DFT results

With DFT (r2SCAN), we obtain for LaCr₂C₂ (space group Fddd) a minimum Cr–C interatomic distance of 2.01 Å and a minimum La–C interatomic distance of 2.75 Å.
With DFT (r2SCAN), we obtain for HfZr5Ti2 (space group Immm) a lightness in the CIE L*a*b* color space of 81, an a* value of 1, a CIELAB yellow-blue coordinate b* of 2 and a C* of 2.
Calculations on Ag₂AlSnSe₄ (space group I4̄) with r2SCAN+rVV10 yield a mean atomic volume of 26.9 Å³/atom.
With r2SCAN+rVV10, we obtain for VSbS₃ (space group Pnma) a single-crystal elastic constant C44 of 28.2 GPa, a single-crystal elastic constant C55 of 24.1 GPa and a single-crystal elastic constant C66 of 50.5 GPa.